Relaxed structures from a DFT study of these cases:
- a 2-atom Ni cluster on bare wurtzite ZnO(10-10)
- a single Ni adatom on bare wurtzite ZnO(10-10)
- a 3-atom Ni cluster on bare wurtzite ZnO(10-10)
- a 4-atom Ni cluster on bare wurtzite ZnO(10-10)
- a 5-atom Ni cluster on bare wurtzite ZnO(10-10)
- a 6-atom Ni cluster on bare wurtzite ZnO(10-10)

They can include metastable forms and reference structures, such as a clean host or a free molecule. Learned potentials proposed many of the starting structures, and made any amorphous part.

A slab (NiO64Zn64, net moment 2 μB), relaxed in r2SCAN+rVV10 with the first 64 atoms held:
129
Lattice="12.9027 0 0 0 10.3924 0 0 0 27.8" pbc="T T F"
O 1.607 1.972 2
O 4.833 1.972 2
O 8.059 1.972 2
O 11.284 1.972 2
O 1.607 7.168 2
O 4.833 7.168 2
O 8.059 7.168 2
O 11.284 7.168 2
Zn 1.607 0.163 2.344
Zn 4.833 0.163 2.344
Zn 8.059 0.163 2.344
Zn 11.284 0.163 2.344
Zn 1.607 5.359 2.344
Zn 4.833 5.359 2.344
Zn 8.059 5.359 2.344
Zn 11.284 5.359 2.344
Zn 3.22 2.578 2.815
Zn 6.446 2.578 2.815
Zn 9.671 2.578 2.815
Zn 12.897 2.578 2.815
Zn 3.22 7.774 2.815
Zn 6.446 7.774 2.815
Zn 9.671 7.774 2.815
Zn 12.897 7.774 2.815
O 3.22 4.541 2.964
O 6.446 4.541 2.964
O 9.671 4.541 2.964
O 12.897 4.541 2.964
O 3.22 9.737 2.964
O 6.446 9.737 2.964
O 9.671 9.737 2.964
O 12.897 9.737 2.964
O 3.22 1.941 4.765
O 6.446 1.941 4.765
O 9.671 1.941 4.765
O 12.897 1.941 4.765
O 3.22 7.137 4.765
O 6.446 7.137 4.765
O 9.671 7.137 4.765
O 12.897 7.137 4.765
Zn 3.22 5.179 4.878
Zn 6.446 5.179 4.878
Zn 9.671 5.179 4.878
Zn 12.897 5.179 4.878
Zn 3.22 10.376 4.878
Zn 6.446 10.376 4.878
Zn 9.671 10.376 4.878
Zn 12.897 10.376 4.878
Zn 1.607 2.556 5.675
Zn 4.833 2.556 5.675
Zn 8.059 2.556 5.675
Zn 11.284 2.556 5.675
Zn 1.607 7.752 5.675
Zn 4.833 7.752 5.675
Zn 8.059 7.752 5.675
Zn 11.284 7.752 5.675
O 1.607 4.53 5.758
O 4.833 4.53 5.758
O 8.059 4.53 5.758
O 11.284 4.53 5.758
O 1.607 9.726 5.758
O 4.833 9.726 5.758
O 8.059 9.726 5.758
O 11.284 9.726 5.758
O 4.808 1.933 7.543
O 8.084 1.933 7.543
O 1.623 1.948 7.583
O 11.268 1.948 7.583
Zn 4.789 5.167 7.609
Zn 8.102 5.167 7.609
O 1.611 7.12 7.565
O 4.82 7.135 7.561
O 8.071 7.135 7.561
O 11.28 7.12 7.565
Zn 1.61 10.361 7.641
Zn 4.819 10.358 7.636
Zn 8.072 10.358 7.636
Zn 11.281 10.361 7.641
Zn 1.613 5.141 7.657
Zn 11.278 5.141 7.657
Zn 6.446 2.557 8.394
O 6.446 4.527 8.432
Zn 6.446 7.807 8.396
Zn 12.897 7.772 8.441
Zn 3.244 2.578 8.5
Zn 9.648 2.577 8.501
Zn 12.897 2.579 8.452
Zn 3.213 7.78 8.459
Zn 9.679 7.78 8.46
O 6.446 9.744 8.522
O 12.897 9.734 8.546
O 3.234 4.544 8.606
O 9.657 4.544 8.606
O 12.897 4.54 8.574
O 3.217 9.739 8.569
O 9.675 9.739 8.569
O 6.446 1.917 10.236
Zn 6.445 5.239 10.217
O 6.445 7.173 10.315
O 12.897 1.95 10.378
O 3.279 1.986 10.43
O 9.613 1.986 10.43
O 3.235 7.112 10.377
O 9.657 7.112 10.377
O 12.897 7.133 10.363
Zn 3.228 0.006 10.511
Zn 9.663 0.006 10.512
Zn 3.257 5.148 10.549
Zn 9.634 5.148 10.549
Zn 12.897 5.166 10.527
Zn 6.446 10.369 10.463
Zn 12.897 10.368 10.493
Zn 1.618 2.747 11.001
Zn 11.273 2.747 11.001
Zn 1.615 7.951 10.969
Zn 4.831 7.973 10.978
Zn 8.059 7.972 10.978
Zn 11.276 7.951 10.97
Zn 4.93 2.626 11.211
Zn 7.962 2.626 11.212
O 1.626 4.565 11.341
O 11.265 4.566 11.341
O 1.613 9.764 11.303
O 4.842 9.778 11.323
O 8.049 9.777 11.323
O 11.279 9.764 11.303
O 4.963 4.588 11.364
O 7.928 4.588 11.364
Ni 6.446 4.141 12.565

A slab (NiO64Zn64, net moment 2 μB), relaxed in r2SCAN+rVV10 with the first 64 atoms held:
129
Lattice="12.9027 0 0 0 10.3924 0 0 0 27.8" pbc="T T F"
O 1.607 1.972 2
O 4.833 1.972 2
O 8.059 1.972 2
O 11.284 1.972 2
O 1.607 7.168 2
O 4.833 7.168 2
O 8.059 7.168 2
O 11.284 7.168 2
Zn 1.607 0.163 2.344
Zn 4.833 0.163 2.344
Zn 8.059 0.163 2.344
Zn 11.284 0.163 2.344
Zn 1.607 5.359 2.344
Zn 4.833 5.359 2.344
Zn 8.059 5.359 2.344
Zn 11.284 5.359 2.344
Zn 3.22 2.578 2.815
Zn 6.446 2.578 2.815
Zn 9.671 2.578 2.815
Zn 12.897 2.578 2.815
Zn 3.22 7.774 2.815
Zn 6.446 7.774 2.815
Zn 9.671 7.774 2.815
Zn 12.897 7.774 2.815
O 3.22 4.541 2.964
O 6.446 4.541 2.964
O 9.671 4.541 2.964
O 12.897 4.541 2.964
O 3.22 9.737 2.964
O 6.446 9.737 2.964
O 9.671 9.737 2.964
O 12.897 9.737 2.964
O 3.22 1.941 4.765
O 6.446 1.941 4.765
O 9.671 1.941 4.765
O 12.897 1.941 4.765
O 3.22 7.137 4.765
O 6.446 7.137 4.765
O 9.671 7.137 4.765
O 12.897 7.137 4.765
Zn 3.22 5.179 4.878
Zn 6.446 5.179 4.878
Zn 9.671 5.179 4.878
Zn 12.897 5.179 4.878
Zn 3.22 10.376 4.878
Zn 6.446 10.376 4.878
Zn 9.671 10.376 4.878
Zn 12.897 10.376 4.878
Zn 1.607 2.556 5.675
Zn 4.833 2.556 5.675
Zn 8.059 2.556 5.675
Zn 11.284 2.556 5.675
Zn 1.607 7.752 5.675
Zn 4.833 7.752 5.675
Zn 8.059 7.752 5.675
Zn 11.284 7.752 5.675
O 1.607 4.53 5.758
O 4.833 4.53 5.758
O 8.059 4.53 5.758
O 11.284 4.53 5.758
O 1.607 9.726 5.758
O 4.833 9.726 5.758
O 8.059 9.726 5.758
O 11.284 9.726 5.758
O 8.034 1.933 7.544
O 11.309 1.933 7.544
O 1.591 1.948 7.583
O 4.849 1.948 7.583
Zn 8.015 5.167 7.609
Zn 11.328 5.167 7.608
O 1.603 7.12 7.565
O 4.837 7.12 7.565
O 8.046 7.135 7.562
O 11.296 7.135 7.561
Zn 1.604 10.361 7.641
Zn 4.836 10.361 7.641
Zn 8.045 10.358 7.636
Zn 11.297 10.358 7.636
Zn 1.601 5.141 7.657
Zn 4.839 5.141 7.657
Zn 9.671 2.555 8.397
O 9.671 4.526 8.431
Zn 3.22 7.773 8.441
Zn 9.671 7.809 8.396
Zn 3.22 2.58 8.452
Zn 6.469 2.578 8.5
Zn 12.874 2.578 8.5
Zn 0.001 7.781 8.458
Zn 6.439 7.781 8.458
O 3.22 9.735 8.546
O 9.671 9.745 8.523
O 3.22 4.54 8.574
O 6.459 4.544 8.605
O 12.883 4.545 8.605
O 6.442 9.74 8.569
O 12.9 9.74 8.569
O 9.671 1.918 10.239
Zn 9.672 5.241 10.213
O 9.672 7.173 10.316
O 3.22 1.951 10.378
O 6.505 1.986 10.431
O 12.839 1.986 10.431
O 3.22 7.134 10.362
O 6.459 7.114 10.376
O 12.883 7.114 10.376
Zn 6.455 0.006 10.512
Zn 12.889 0.006 10.512
Zn 6.48 5.15 10.546
Zn 3.22 5.167 10.527
Zn 12.862 5.15 10.546
Zn 3.22 10.37 10.493
Zn 9.671 10.369 10.466
Zn 1.597 2.748 11
Zn 4.844 2.748 11
Zn 1.6 7.953 10.968
Zn 4.84 7.953 10.968
Zn 8.057 7.971 10.978
Zn 11.286 7.973 10.978
Zn 8.154 2.628 11.212
Zn 11.189 2.628 11.211
O 1.588 4.567 11.341
O 4.852 4.566 11.341
O 1.602 9.766 11.303
O 4.838 9.766 11.303
O 8.068 9.777 11.323
O 11.275 9.778 11.324
O 8.187 4.591 11.361
O 11.156 4.591 11.361
Ni 9.671 4.149 12.557

A slab (NiO64Zn64, net moment 1.3 μB), relaxed in PBEsol with the first 64 atoms held:
129
Lattice="12.9027 0 0 0 10.3924 0 0 0 27.8" pbc="T T F"
O 1.607 1.972 2
O 4.833 1.972 2
O 8.059 1.972 2
O 11.284 1.972 2
O 1.607 7.168 2
O 4.833 7.168 2
O 8.059 7.168 2
O 11.284 7.168 2
Zn 1.607 0.163 2.344
Zn 4.833 0.163 2.344
Zn 8.059 0.163 2.344
Zn 11.284 0.163 2.344
Zn 1.607 5.359 2.344
Zn 4.833 5.359 2.344
Zn 8.059 5.359 2.344
Zn 11.284 5.359 2.344
Zn 3.22 2.578 2.815
Zn 6.446 2.578 2.815
Zn 9.671 2.578 2.815
Zn 12.897 2.578 2.815
Zn 3.22 7.774 2.815
Zn 6.446 7.774 2.815
Zn 9.671 7.774 2.815
Zn 12.897 7.774 2.815
O 3.22 4.541 2.964
O 6.446 4.541 2.964
O 9.671 4.541 2.964
O 12.897 4.541 2.964
O 3.22 9.737 2.964
O 6.446 9.737 2.964
O 9.671 9.737 2.964
O 12.897 9.737 2.964
O 3.22 1.941 4.765
O 6.446 1.941 4.765
O 9.671 1.941 4.765
O 12.897 1.941 4.765
O 3.22 7.137 4.765
O 6.446 7.137 4.765
O 9.671 7.137 4.765
O 12.897 7.137 4.765
Zn 3.22 5.179 4.878
Zn 6.446 5.179 4.878
Zn 9.671 5.179 4.878
Zn 12.897 5.179 4.878
Zn 3.22 10.376 4.878
Zn 6.446 10.376 4.878
Zn 9.671 10.376 4.878
Zn 12.897 10.376 4.878
Zn 1.607 2.556 5.675
Zn 4.833 2.556 5.675
Zn 8.059 2.556 5.675
Zn 11.284 2.556 5.675
Zn 1.607 7.752 5.675
Zn 4.833 7.752 5.675
Zn 8.059 7.752 5.675
Zn 11.284 7.752 5.675
O 1.607 4.53 5.758
O 4.833 4.53 5.758
O 8.059 4.53 5.758
O 11.284 4.53 5.758
O 1.607 9.726 5.758
O 4.833 9.726 5.758
O 8.059 9.726 5.758
O 11.284 9.726 5.758
O 1.611 1.943 7.58
O 4.809 1.943 7.562
O 8.082 1.943 7.562
O 11.28 1.943 7.58
Zn 4.793 5.172 7.607
Zn 8.098 5.172 7.607
O 1.612 7.122 7.576
O 4.828 7.14 7.578
O 8.063 7.14 7.578
O 11.279 7.122 7.576
Zn 1.603 10.354 7.641
Zn 4.813 10.359 7.632
Zn 8.078 10.359 7.632
Zn 11.288 10.354 7.641
Zn 1.605 5.146 7.65
Zn 11.286 5.146 7.651
Zn 6.446 2.553 8.402
Zn 6.446 7.835 8.409
Zn 3.217 2.586 8.478
Zn 9.675 2.586 8.479
Zn 12.897 2.583 8.462
O 6.446 4.53 8.492
Zn 3.212 7.791 8.463
Zn 9.679 7.791 8.463
Zn 12.897 7.773 8.456
O 6.446 9.775 8.549
O 12.897 4.546 8.6
O 3.235 4.556 8.621
O 9.656 4.556 8.622
O 3.216 9.75 8.585
O 9.675 9.749 8.585
O 12.897 9.735 8.572
Zn 6.446 5.308 10.226
O 6.446 1.953 10.304
O 12.897 1.945 10.393
O 3.238 1.985 10.417
O 9.653 1.985 10.417
O 3.237 7.141 10.403
O 9.655 7.14 10.403
O 12.897 7.136 10.391
O 6.446 7.212 10.361
Zn 3.214 0.008 10.524
Zn 9.678 0.008 10.524
Zn 3.183 5.194 10.531
Zn 9.708 5.194 10.531
Zn 6.446 10.381 10.487
Zn 12.897 10.368 10.517
Zn 12.897 5.175 10.553
Zn 1.596 2.772 11.012
Zn 11.296 2.772 11.012
Zn 1.605 7.982 10.984
Zn 4.819 8.029 10.995
Zn 8.072 8.03 10.995
Zn 11.286 7.982 10.984
Zn 4.87 2.719 11.061
Zn 8.021 2.719 11.061
O 1.615 4.579 11.404
O 4.868 4.6 11.448
O 8.023 4.6 11.448
O 11.276 4.579 11.404
O 1.611 9.786 11.358
O 4.838 9.829 11.365
O 8.053 9.829 11.365
O 11.281 9.786 11.358
Ni 6.446 4.387 12.39

A slab (NiO64Zn64, net moment 1.8 μB), relaxed in rev-vdW-DF2 with the first 64 atoms held:
129
Lattice="12.9027 0 0 0 10.3924 0 0 0 27.8" pbc="T T F"
O 1.607 1.972 2
O 4.833 1.972 2
O 8.059 1.972 2
O 11.284 1.972 2
O 1.607 7.168 2
O 4.833 7.168 2
O 8.059 7.168 2
O 11.284 7.168 2
Zn 1.607 0.163 2.344
Zn 4.833 0.163 2.344
Zn 8.059 0.163 2.344
Zn 11.284 0.163 2.344
Zn 1.607 5.359 2.344
Zn 4.833 5.359 2.344
Zn 8.059 5.359 2.344
Zn 11.284 5.359 2.344
Zn 3.22 2.578 2.815
Zn 6.446 2.578 2.815
Zn 9.671 2.578 2.815
Zn 12.897 2.578 2.815
Zn 3.22 7.774 2.815
Zn 6.446 7.774 2.815
Zn 9.671 7.774 2.815
Zn 12.897 7.774 2.815
O 3.22 4.541 2.964
O 6.446 4.541 2.964
O 9.671 4.541 2.964
O 12.897 4.541 2.964
O 3.22 9.737 2.964
O 6.446 9.737 2.964
O 9.671 9.737 2.964
O 12.897 9.737 2.964
O 3.22 1.941 4.765
O 6.446 1.941 4.765
O 9.671 1.941 4.765
O 12.897 1.941 4.765
O 3.22 7.137 4.765
O 6.446 7.137 4.765
O 9.671 7.137 4.765
O 12.897 7.137 4.765
Zn 3.22 5.179 4.878
Zn 6.446 5.179 4.878
Zn 9.671 5.179 4.878
Zn 12.897 5.179 4.878
Zn 3.22 10.376 4.878
Zn 6.446 10.376 4.878
Zn 9.671 10.376 4.878
Zn 12.897 10.376 4.878
Zn 1.607 2.556 5.675
Zn 4.833 2.556 5.675
Zn 8.059 2.556 5.675
Zn 11.284 2.556 5.675
Zn 1.607 7.752 5.675
Zn 4.833 7.752 5.675
Zn 8.059 7.752 5.675
Zn 11.284 7.752 5.675
O 1.607 4.53 5.758
O 4.833 4.53 5.758
O 8.059 4.53 5.758
O 11.284 4.53 5.758
O 1.607 9.726 5.758
O 4.833 9.726 5.758
O 8.059 9.726 5.758
O 11.284 9.726 5.758
O 1.611 1.945 7.602
O 4.81 1.94 7.582
O 8.082 1.94 7.582
O 11.28 1.945 7.602
Zn 4.793 5.161 7.632
Zn 8.098 5.161 7.632
O 1.612 7.123 7.598
O 4.827 7.14 7.597
O 8.064 7.141 7.597
O 11.28 7.123 7.598
Zn 1.605 5.136 7.679
Zn 11.286 5.136 7.679
Zn 1.603 10.345 7.667
Zn 4.813 10.346 7.658
Zn 8.079 10.346 7.658
Zn 11.288 10.345 7.667
Zn 6.446 2.534 8.465
Zn 3.219 2.571 8.537
Zn 9.672 2.571 8.537
Zn 12.897 2.569 8.523
O 6.446 4.523 8.534
Zn 3.214 7.772 8.527
Zn 6.446 7.811 8.475
Zn 9.678 7.772 8.527
Zn 12.897 7.758 8.517
O 3.215 9.745 8.641
O 9.677 9.745 8.641
O 12.897 9.734 8.63
O 6.446 9.768 8.604
O 12.897 4.545 8.66
O 3.236 4.553 8.68
O 9.655 4.553 8.68
Zn 6.446 5.255 10.307
O 6.446 1.952 10.384
O 6.446 7.183 10.434
O 12.897 1.941 10.468
O 3.236 1.975 10.49
O 9.655 1.975 10.49
O 3.239 7.131 10.481
O 9.652 7.131 10.481
O 12.897 7.129 10.467
Zn 3.198 5.172 10.614
Zn 9.693 5.172 10.614
Zn 12.897 5.157 10.635
Zn 3.214 10.377 10.598
Zn 6.446 10.365 10.555
Zn 9.677 10.377 10.598
Zn 12.897 10.352 10.593
Zn 1.607 7.949 11.138
Zn 11.284 7.95 11.138
Zn 4.83 7.99 11.148
Zn 8.061 7.99 11.148
Zn 1.597 2.74 11.165
Zn 4.865 2.671 11.216
Zn 8.026 2.671 11.216
Zn 11.294 2.74 11.165
O 1.623 4.569 11.518
O 4.914 4.583 11.54
O 7.977 4.583 11.541
O 11.268 4.569 11.518
O 1.61 9.775 11.473
O 4.841 9.814 11.474
O 8.05 9.814 11.474
O 11.281 9.775 11.473
Ni 6.446 4.387 12.617

A slab (Ni2O64Zn64, net moment 2 μB), relaxed in r2SCAN+rVV10 with the first 64 atoms held:
130
Lattice="12.9027 0 0 0 10.3924 0 0 0 27.8" pbc="T T F"
O 1.607 1.972 2
O 4.833 1.972 2
O 8.059 1.972 2
O 11.284 1.972 2
O 1.607 7.168 2
O 4.833 7.168 2
O 8.059 7.168 2
O 11.284 7.168 2
Zn 1.607 0.163 2.344
Zn 4.833 0.163 2.344
Zn 8.059 0.163 2.344
Zn 11.284 0.163 2.344
Zn 1.607 5.359 2.344
Zn 4.833 5.359 2.344
Zn 8.059 5.359 2.344
Zn 11.284 5.359 2.344
Zn 3.22 2.578 2.815
Zn 6.446 2.578 2.815
Zn 9.671 2.578 2.815
Zn 12.897 2.578 2.815
Zn 3.22 7.774 2.815
Zn 6.446 7.774 2.815
Zn 9.671 7.774 2.815
Zn 12.897 7.774 2.815
O 3.22 4.541 2.964
O 6.446 4.541 2.964
O 9.671 4.541 2.964
O 12.897 4.541 2.964
O 3.22 9.737 2.964
O 6.446 9.737 2.964
O 9.671 9.737 2.964
O 12.897 9.737 2.964
O 3.22 1.941 4.765
O 6.446 1.941 4.765
O 9.671 1.941 4.765
O 12.897 1.941 4.765
O 3.22 7.137 4.765
O 6.446 7.137 4.765
O 9.671 7.137 4.765
O 12.897 7.137 4.765
Zn 3.22 5.179 4.878
Zn 6.446 5.179 4.878
Zn 9.671 5.179 4.878
Zn 12.897 5.179 4.878
Zn 3.22 10.376 4.878
Zn 6.446 10.376 4.878
Zn 9.671 10.376 4.878
Zn 12.897 10.376 4.878
Zn 1.607 2.556 5.675
Zn 4.833 2.556 5.675
Zn 8.059 2.556 5.675
Zn 11.284 2.556 5.675
Zn 1.607 7.752 5.675
Zn 4.833 7.752 5.675
Zn 8.059 7.752 5.675
Zn 11.284 7.752 5.675
O 1.607 4.53 5.758
O 4.833 4.53 5.758
O 8.059 4.53 5.758
O 11.284 4.53 5.758
O 1.607 9.726 5.758
O 4.833 9.726 5.758
O 8.059 9.726 5.758
O 11.284 9.726 5.758
O 1.607 1.93 7.542
O 11.284 1.93 7.542
O 4.811 1.94 7.576
O 8.081 1.94 7.576
Zn 4.838 5.144 7.644
Zn 8.054 5.144 7.644
Zn 1.629 5.159 7.631
Zn 11.262 5.159 7.631
O 1.619 7.138 7.56
O 4.836 7.128 7.562
O 8.055 7.128 7.562
O 11.272 7.138 7.56
Zn 1.606 10.363 7.627
Zn 4.829 10.362 7.642
Zn 8.063 10.362 7.642
Zn 11.285 10.363 7.627
Zn 12.897 2.652 8.412
Zn 12.897 7.71 8.449
Zn 6.446 7.787 8.437
Zn 3.178 2.583 8.499
Zn 6.446 2.559 8.451
Zn 9.714 2.583 8.499
O 3.225 4.545 8.55
O 6.446 4.522 8.55
O 9.666 4.545 8.55
O 12.897 4.606 8.515
Zn 3.229 7.761 8.451
Zn 9.663 7.76 8.451
O 12.897 9.68 8.539
O 3.206 9.725 8.567
O 6.446 9.746 8.565
O 9.685 9.725 8.567
O 12.897 1.975 10.21
Zn 12.897 0.058 10.335
O 6.446 7.129 10.344
O 6.446 1.937 10.38
O 3.187 1.954 10.392
O 9.704 1.954 10.392
O 3.208 7.112 10.371
O 9.684 7.112 10.372
O 12.897 7.106 10.391
Zn 3.276 0.017 10.456
Zn 9.615 0.017 10.456
Zn 3.18 5.103 10.513
Zn 9.712 5.103 10.513
Zn 12.897 5.059 10.496
Zn 6.446 5.157 10.49
Zn 6.446 10.365 10.528
Zn 4.812 2.761 10.978
Zn 8.079 2.761 10.978
Zn 1.606 7.888 11
Zn 4.832 7.917 10.977
Zn 8.06 7.917 10.978
Zn 11.285 7.887 11
O 1.596 4.464 11.309
O 11.295 4.464 11.31
O 4.832 4.577 11.314
O 8.059 4.577 11.314
O 1.612 9.745 11.345
O 4.823 9.729 11.333
O 8.068 9.729 11.333
O 11.279 9.745 11.345
Zn 1.51 2.581 11.372
Zn 11.381 2.581 11.373
Ni 1.127 0.552 12.707
Ni 11.763 0.552 12.707

A slab (Ni2O64Zn64, net moment 2 μB), relaxed in PBEsol with the first 64 atoms held:
130
Lattice="12.9027 0 0 0 10.3924 0 0 0 27.8" pbc="T T F"
O 1.607 1.972 2
O 4.833 1.972 2
O 8.059 1.972 2
O 11.284 1.972 2
O 1.607 7.168 2
O 4.833 7.168 2
O 8.059 7.168 2
O 11.284 7.168 2
Zn 1.607 0.163 2.344
Zn 4.833 0.163 2.344
Zn 8.059 0.163 2.344
Zn 11.284 0.163 2.344
Zn 1.607 5.359 2.344
Zn 4.833 5.359 2.344
Zn 8.059 5.359 2.344
Zn 11.284 5.359 2.344
Zn 3.22 2.578 2.815
Zn 6.446 2.578 2.815
Zn 9.671 2.578 2.815
Zn 12.897 2.578 2.815
Zn 3.22 7.774 2.815
Zn 6.446 7.774 2.815
Zn 9.671 7.774 2.815
Zn 12.897 7.774 2.815
O 3.22 4.541 2.964
O 6.446 4.541 2.964
O 9.671 4.541 2.964
O 12.897 4.541 2.964
O 3.22 9.737 2.964
O 6.446 9.737 2.964
O 9.671 9.737 2.964
O 12.897 9.737 2.964
O 3.22 1.941 4.765
O 6.446 1.941 4.765
O 9.671 1.941 4.765
O 12.897 1.941 4.765
O 3.22 7.137 4.765
O 6.446 7.137 4.765
O 9.671 7.137 4.765
O 12.897 7.137 4.765
Zn 3.22 5.179 4.878
Zn 6.446 5.179 4.878
Zn 9.671 5.179 4.878
Zn 12.897 5.179 4.878
Zn 3.22 10.376 4.878
Zn 6.446 10.376 4.878
Zn 9.671 10.376 4.878
Zn 12.897 10.376 4.878
Zn 1.607 2.556 5.675
Zn 4.833 2.556 5.675
Zn 8.059 2.556 5.675
Zn 11.284 2.556 5.675
Zn 1.607 7.752 5.675
Zn 4.833 7.752 5.675
Zn 8.059 7.752 5.675
Zn 11.284 7.752 5.675
O 1.607 4.53 5.758
O 4.833 4.53 5.758
O 8.059 4.53 5.758
O 11.284 4.53 5.758
O 1.607 9.726 5.758
O 4.833 9.726 5.758
O 8.059 9.726 5.758
O 11.284 9.726 5.758
O 1.611 1.929 7.544
O 11.28 1.929 7.544
O 4.812 1.938 7.579
O 8.08 1.938 7.579
Zn 4.837 5.142 7.649
Zn 8.055 5.142 7.649
Zn 1.629 5.16 7.636
Zn 11.262 5.16 7.636
O 1.617 7.14 7.567
O 4.834 7.127 7.567
O 8.057 7.127 7.567
O 11.274 7.14 7.567
Zn 1.606 10.361 7.633
Zn 4.83 10.36 7.646
Zn 8.062 10.36 7.646
Zn 11.286 10.361 7.633
Zn 12.897 2.656 8.404
Zn 6.446 7.784 8.446
Zn 3.181 2.582 8.506
Zn 6.446 2.559 8.458
Zn 9.711 2.582 8.506
O 12.897 4.609 8.528
Zn 12.897 7.711 8.466
Zn 3.228 7.759 8.464
Zn 9.664 7.759 8.464
O 3.224 4.545 8.563
O 6.446 4.524 8.561
O 9.667 4.545 8.563
O 3.207 9.726 8.579
O 6.446 9.745 8.575
O 9.684 9.726 8.579
O 12.897 9.684 8.558
O 12.897 1.983 10.203
Zn 12.897 0.067 10.355
O 6.446 1.931 10.392
O 3.191 1.952 10.404
O 9.7 1.952 10.404
O 3.207 7.104 10.389
O 6.446 7.122 10.358
O 9.684 7.104 10.389
O 12.897 7.096 10.413
Zn 3.29 0.017 10.469
Zn 9.601 0.017 10.47
Zn 12.897 5.048 10.516
Zn 3.179 5.095 10.533
Zn 9.712 5.095 10.534
Zn 6.446 5.153 10.509
Zn 6.446 10.361 10.543
Zn 4.816 2.772 10.974
Zn 8.076 2.773 10.974
Zn 1.606 7.886 11.013
Zn 4.832 7.926 10.976
Zn 8.059 7.926 10.976
Zn 11.286 7.886 11.013
O 1.597 4.461 11.34
O 11.295 4.461 11.34
O 4.832 4.581 11.343
O 8.059 4.581 11.343
Zn 1.508 2.577 11.367
Zn 11.383 2.577 11.368
O 1.626 9.744 11.367
O 4.828 9.731 11.362
O 8.063 9.731 11.362
O 11.265 9.743 11.367
Ni 1.113 0.546 12.675
Ni 11.778 0.546 12.675

A slab (Ni2O64Zn64, net moment 2 μB), relaxed in rev-vdW-DF2 with the first 64 atoms held:
130
Lattice="12.9027 0 0 0 10.3924 0 0 0 27.8" pbc="T T F"
O 1.607 1.972 2
O 4.833 1.972 2
O 8.059 1.972 2
O 11.284 1.972 2
O 1.607 7.168 2
O 4.833 7.168 2
O 8.059 7.168 2
O 11.284 7.168 2
Zn 1.607 0.163 2.344
Zn 4.833 0.163 2.344
Zn 8.059 0.163 2.344
Zn 11.284 0.163 2.344
Zn 1.607 5.359 2.344
Zn 4.833 5.359 2.344
Zn 8.059 5.359 2.344
Zn 11.284 5.359 2.344
Zn 3.22 2.578 2.815
Zn 6.446 2.578 2.815
Zn 9.671 2.578 2.815
Zn 12.897 2.578 2.815
Zn 3.22 7.774 2.815
Zn 6.446 7.774 2.815
Zn 9.671 7.774 2.815
Zn 12.897 7.774 2.815
O 3.22 4.541 2.964
O 6.446 4.541 2.964
O 9.671 4.541 2.964
O 12.897 4.541 2.964
O 3.22 9.737 2.964
O 6.446 9.737 2.964
O 9.671 9.737 2.964
O 12.897 9.737 2.964
O 3.22 1.941 4.765
O 6.446 1.941 4.765
O 9.671 1.941 4.765
O 12.897 1.941 4.765
O 3.22 7.137 4.765
O 6.446 7.137 4.765
O 9.671 7.137 4.765
O 12.897 7.137 4.765
Zn 3.22 5.179 4.878
Zn 6.446 5.179 4.878
Zn 9.671 5.179 4.878
Zn 12.897 5.179 4.878
Zn 3.22 10.376 4.878
Zn 6.446 10.376 4.878
Zn 9.671 10.376 4.878
Zn 12.897 10.376 4.878
Zn 1.607 2.556 5.675
Zn 4.833 2.556 5.675
Zn 8.059 2.556 5.675
Zn 11.284 2.556 5.675
Zn 1.607 7.752 5.675
Zn 4.833 7.752 5.675
Zn 8.059 7.752 5.675
Zn 11.284 7.752 5.675
O 1.607 4.53 5.758
O 4.833 4.53 5.758
O 8.059 4.53 5.758
O 11.284 4.53 5.758
O 1.607 9.726 5.758
O 4.833 9.726 5.758
O 8.059 9.726 5.758
O 11.284 9.726 5.758
O 1.607 1.933 7.57
O 4.812 1.941 7.602
O 8.079 1.941 7.602
O 11.284 1.933 7.57
O 1.617 7.139 7.587
O 4.835 7.13 7.588
O 8.056 7.13 7.588
O 11.274 7.139 7.587
Zn 1.627 5.148 7.66
Zn 4.837 5.134 7.673
Zn 8.055 5.134 7.673
Zn 11.264 5.148 7.66
Zn 1.608 10.353 7.654
Zn 4.832 10.352 7.67
Zn 8.06 10.352 7.671
Zn 11.283 10.353 7.654
Zn 6.446 2.548 8.518
Zn 12.897 2.634 8.486
Zn 3.227 7.746 8.52
Zn 9.665 7.746 8.52
Zn 12.897 7.698 8.518
Zn 6.446 7.773 8.506
Zn 3.181 2.57 8.564
Zn 9.71 2.57 8.564
O 3.224 4.547 8.622
O 6.446 4.526 8.62
O 9.667 4.547 8.622
O 12.897 4.604 8.59
O 3.208 9.727 8.635
O 6.446 9.747 8.638
O 9.684 9.727 8.635
O 12.897 9.683 8.602
O 12.897 1.976 10.311
Zn 12.897 0.048 10.416
O 6.446 7.125 10.434
Zn 3.285 0.003 10.541
Zn 9.607 0.003 10.542
O 6.446 1.932 10.469
O 3.186 1.951 10.479
O 9.706 1.95 10.48
O 3.207 7.109 10.462
O 9.684 7.109 10.462
O 12.897 7.102 10.482
Zn 12.897 5.043 10.592
Zn 3.18 5.089 10.608
Zn 6.446 5.143 10.584
Zn 9.711 5.089 10.608
Zn 6.446 10.351 10.627
Zn 4.812 2.751 11.122
Zn 8.079 2.751 11.122
Zn 4.833 7.905 11.124
Zn 8.059 7.905 11.125
Zn 1.606 7.867 11.155
Zn 11.285 7.867 11.155
Zn 1.515 2.572 11.504
Zn 11.377 2.572 11.504
O 1.597 4.47 11.456
O 11.295 4.47 11.457
O 4.832 4.579 11.458
O 8.059 4.579 11.458
O 1.609 9.748 11.474
O 4.821 9.731 11.479
O 8.07 9.731 11.479
O 11.283 9.748 11.475
Ni 1.127 0.529 12.844
Ni 11.764 0.528 12.844
